Computed values

According to DFT (PBEsol), the band of the Si-O stretch of OH bonded to Si (mixed with the Si-O stretch of O bonded to Hf and Si; the higher in wavenumber of 2 such; one mode per cell) at the reacting site after the step O-H* + O-HfBr3* → (O)2HfBr2* + HBr (earlier: HfBr4 binds at O-H and loses Br as HBr) on a-SiO2 terminated by OH at an areal density of 4.1 nm⁻² (1.5 nm² cell) (remark: such values missed their lab check in r2SCAN+rVV10; one small patch, and a learned potential made the glass; the product may have lower forms) has an ω_harm of 1013 cm^-1.